First-principles data

At the r2SCAN+rVV10 level, the etch step *Ti + *NH2 + HF(g) → *Ti-F + NH3(g) (HF turning NH2 into NH3; once the site has reacted with 2 HF) on adsorbate-free TiN(100) (1.16 nm^2 surface supercell) (remark: its electronic state is in doubt; the saddle covers only a later part of the step) shows a r(Ti-F) at the TS, bond formed of 2.69 Å, a r(N-H) at the TS, bond formed of 1.01 Å, a fluorine-hydrogen distance in the transition-state geometry, for the bond that breaks of 2.45 Å, a r‡(N-Ti), shorter of two cleaved bonds of 2.24 Å, a r‡(N-Ti), longer of two cleaved bonds of 4.08 Å and a lower bound on the magnitude of the transition-state imaginary frequency of 71 cm^-1.
At the r2SCAN+rVV10 level, the etch step *Ti + *OH + HF(g) + H2O(g) → *Ti-F + H2O(g) + H2O(g) (HF turning OH into H2O, with H2O as the proton's relay) on hydroxylated anatase-phase TiO$_2$(001) at a terminal OH density of 4.7 nm⁻² (1.28 nm^2 surface supercell) shows a r(Ti-F) at the TS, bond formed of 2.26 Å, a O-H distance at the transition state (a bond that the reaction forms, shorter of two) of 1.30 Å, a O-H distance at the transition state (a bond that the reaction forms, longer of two) of 1.65 Å, a fluorine-hydrogen distance in the transition-state geometry, for the bond that breaks of 1.08 Å, an oxygen-hydrogen distance in the transition-state geometry, for the bond that breaks of 0.99 Å and an oxygen-titanium distance in the transition-state geometry, for the bond that breaks of 1.79 Å.